{"formula": "ruthenium nickel silicide Ru5NiSi6", "sg": "C2/m", "xc": "GGA-PBEsol", "mean radius of the first coordination shell around the ruthenium site [Å]": 2.660}
{"formula": "Ru7Si2O12", "sg": "C2/c", "xc": "r²SCAN", "mean radius of the first coordination shell around the ruthenium site [Å]": 2.140}